First-principles data

Q: What does PBEsol give for the band of the scissor of CH2 bonded to two C (mixed with the antisymmetric deformation of CH3 bonded to C; one mode per cell) at the reacting site before the step O-H* + O-Si(nPr)Cl2* → (O)2Si(nPr)Cl* + HCl (earlier: Si(nPr)Cl3 binds at O-H and loses Cl as HCl) on amorphous SiO2 with 4.1 OH/nm² (cell area 1.5 nm²) (remark: not checked against measurements; one small patch, and a learned potential made the glass; rough, from few k-points)?
A: The infrared intensity per cell, sum of the two in-plane polarizations is 1.4 km/mol.